Simulation summary

A surface Ni atom (bonded to 5 Si, and to Mg of the adsorbate; 0.1 Å below the adsorbate-free surface's top heavy atom) beside intact adsorbed MgCp2 on bare NiSi(010), in the setting Pnma, whose b is the shortest axis (coverage 0.89 per nm²) was studied in PBEsol ΔSCF on r2SCAN+rVV10 geometries (remark: its lab check passed, but had no case like this; the thin slab distorts; the surface is metastable, as it has a lower form; partly dissociated, with a bond stretched by over 18%; its calibration, in a metal, may not carry over; at best metastable, as a reacted form is lower), where its BE(Ni 2p3/2) relative to the Fermi edge with single-line experimental calibration equals 853.12 eV.

Within PBEsol ΔSCF on r2SCAN+rVV10 geometries, a surface Ni atom (bonded to 6 Al and 4 Ni, and to C of the adsorbate; level with the adsorbate-free surface's top heavy atom; one of 2 alike) beside intact adsorbed Cr(CO)6 on bare NiAl(110) (coverage 1.08 per nm²) (remark: its lab check passed, but had no case like this; at best metastable, as a reacted form is lower) is found to have a BE(Ni 2p3/2) relative to the Fermi edge with single-line experimental calibration of 853.49 eV and an EB(Ni 2p3/2) − EB(substrate Ni 2p3/2) of 0.62 eV.